First-principles data

Ti$_{3}$CrN$_{4}$ in R$\bar{3}$m, rhombohedral, (11$\bar{2}$0) facet, 4.5 Å film by PBEsol -> net spin moment 0.23 μB per atom
Ag$_{2}$V$_{2}$TiS$_{6}$ in C2/m, monoclinic, (110) facet, 9.5 Å film by r2SCAN -> work function Φ 5.23 eV
Nb$_{2}$Si$_{3}$C$_{5}$ in P3m1, trigonal by LDA -> density of states within about 0.4 eV of the Fermi energy 0.351 states/eV per atom
NiCuAl$_{3}$ in R3m, rhombohedral, (11$\bar{2}$0) facet, 5.5 Å film by HISS (remark: doubtful: it includes the strain energy of another functional's geometry) -> γ$_{surf}$ 1.46 J/m2
Sr$_{2}$MgS$_{2}$I$_{2}$ in I4/mmm, tetragonal by N12 -> harmonic average of the effective mass of holes over crystal directions 0.788 m0, G$_{VRH}$ 19.72 GPa, Hill-averaged Young's modulus 49.93 GPa, elastic stiffness c11 74.89 GPa, elastic stiffness c12 30.23 GPa, elastic stiffness c13 18.67 GPa
β-tridymite silicon dioxide in P6$_{3}$/mmc, hexagonal by LAK (remark: doubtful: it includes the strain energy of another functional's geometry) -> heat of formation -3.04 eV per atom [lab value: SiO2 (α): formation enthalpy -910.7 kJ/mol, or -3.146 eV/atom (single crystal, 298.15 K, calorimetry)]
nickel disilicide in Fm$\bar{3}$m, cubic, Pb-on-Ni substitution (Pb$_{\mathrm{Ni}}$), 1 in 16 by r2SCAN+rVV10 -> energy of substitution 6.79 eV
bismuth selenide iodide in P2$_{1}$/m, monoclinic, Te-on-I substitution (Te$_{\mathrm{I}}$), 1 in 8 by HSE06+D3(BJ) -> calculated E$_{LUMO}$ − E$_{HOMO}$ 0.000 eV
ordered LuSe$_{0.75}$S$_{0.25}$ in Pm$\bar{3}$m, cubic by LDA -> density of states within about 0.4 eV of the Fermi energy 0.480 states/eV per atom
magnesium tetraboride in Pnma, orthorhombic, Br-on-B substitution (Br$_{\mathrm{B}}$) (5-fold site), 1 in 32 by PBEsol -> energy of substitution 5.10 eV
Ag$_{2}$In$_{2}$GeO$_{6}$ in C2/m, monoclinic by r2SCAN -> incompressibility 91 GPa
Sc4Pt2AgZn in R-3m, (11-20) surface, 4.7 Å film by r2SCAN -> mean distance to the closest neighbouring atom 2.659 Å, film thickness measured between the outermost atomic centers 2.445 Å, shortest interatomic distance 2.594 Å
Pb$_{3}$CdS$_{2}$Se$_{2}$ in R$\bar{3}$m, rhombohedral, (11$\bar{2}$0) facet, 8.3 Å film by HSE06 -> calculated E$_{g}$ (direct) 2.129 eV
CdZn2P2 in C2/m by r2SCAN -> cell volume per atom 18.2 Å^3/atom
NbMo$_{4}$ in I4/m, tetragonal, (110) facet, 15.0 Å film by HISS (remark: doubtful: it includes the strain energy of another functional's geometry) -> γ$_{surf}$ 3.67 J/m2
Nb2WS4Se2, Sb substituting for Se in a sheet, 1 in 8 by vdW-DF3-opt2 (remark: doubtful) -> work function Φ 5.99 eV
CaYPt$_{2}$, film with its surfaces parallel to the (110) planes, about 10 Å thick (on the ordered crystal's own axes), with Ba for the outermost Ca by HISS -> work function Φ 2.56 eV
LaPd$_{4}$Zn$_{8}$ in C2/m, monoclinic by r2SCAN -> density of states within about 0.4 eV of the Fermi energy 0.444 states/eV per atom
Zr$_{4}$NiP in P4/mcc, tetragonal, Pt-on-Ni substitution (Pt$_{\mathrm{Ni}}$), 25% Pt by r2SCAN-L -> density of states within about 0.4 eV of the Fermi energy 0.897 states/eV per atom
Ta$_{3}$Mo$_{2}$ in I4/mmm, tetragonal, (110) facet, 6.8 Å film by PBEsol -> density of states within about 0.2 eV of the Fermi energy 0.920 states/eV per atom
Ti$_{3}$Pd$_{3}$Ge$_{2}$Si in P$\bar{6}$2m, hexagonal, (10$\bar{1}$0) facet, 17.0 Å film by HSEsol -> calculated energy band gap 0.00 eV
ordered TaWS$_{3.5}$Te$_{0.5}$ in P1, triclinic, neutral missing S atom (v$_{\mathrm{S}}$) (site 2 of 7), 24-atom cell, from the pure elements by PET-OMat-S (machine-learned potential) (remark: doubtful: it includes the strain energy of another functional's geometry) -> formation enthalpy 3.48 eV
Li$_{2}$CuAgO$_{4}$ in Pmm2, orthorhombic by PBEsol (remark: doubtful: the cell and its end members may not have kept one structure) -> formation energy referenced to the Pmmm phases of Cu$_{3}$AgO$_{4}$ and Li$_{3}$AgO$_{4}$ -47.65 meV atom⁻¹
RbMgBO$_{3}$ in P2$_{1}$3, cubic, neutral Li interstitial (Li$_{\mathrm{i}}$), 24-atom cell, from the pure elements by LAK (remark: doubtful: it includes the strain energy of another functional's geometry) -> formation enthalpy 1.77 eV
TiMoSi in P$\bar{6}$2m, hexagonal, (10$\bar{1}$0) facet, 17.8 Å film by HSE06 -> calculated energy band gap 0.00 eV
Hf2Rh2In in P4/mbm, (100) surface, 7.5 Å film by N12 (remark: doubtful: it includes the strain energy of another functional's geometry) -> γ$_{surf}$ 1.94 J/m2
Sc3Ir2Ga3 in P31m, Hf substituting for Sc, 1 in 9 by OFR2 -> density of states within about 0.4 eV of the Fermi energy 0.571 states/eV per atom
Nb$_{3}$Hf$_{3}$GeSi$_{2}$ in P$\bar{6}$2m, hexagonal by optPBE-vdW -> density of states within about 0.4 eV of the Fermi energy 0.577 states/eV per atom
ordered Hg$_{0.6}$Zn$_{0.4}$Te in C2, monoclinic by HSE06 -> a-axis length 14.26 Å, unit cell dimension b 6.395 Å, length of lattice vector c 10.08 Å, density ρ 6.980 g/cm3, mean distance to the closest neighbouring atom 2.716 Å, interaxial angle β in the conventional cell 134.8 degrees
Ca$_{2}$NiZn$_{7}$ in C222, orthorhombic by PBEsol+DMFT -> largest lasting magnetic moment of any d shell in the paramagnetic regime 0.060 μ_B, highest instantaneous on-site magnetic moment of the d electrons 0.888 μ_B
ordered ZnSnAs$_{1.5}$Sb$_{0.5}$ in C2, monoclinic, Hg-on-Zn substitution (Hg$_{\mathrm{Zn}}$), 1 in 8 by N12 (remark: doubtful: it includes the strain energy of another functional's geometry) -> energy of substitution 0.62 eV
TaMoSiC$_{3}$ in P3m1, trigonal, B-on-C substitution (B$_{\mathrm{C}}$) (next to 3 Mo and 1 Ta), 1 in 12 by PBEsol -> energy of substitution 0.54 eV